[r2SCAN] lithium zinc germanate (Li2ZnGeO4) (Pc, #7): powder SHG coefficient = 0.59 pm/V, maximum second-order NLO coefficient d for co-polarized fundamental and SH waves = 1.29 pm/V, Miller coefficient = 0.064 pm/V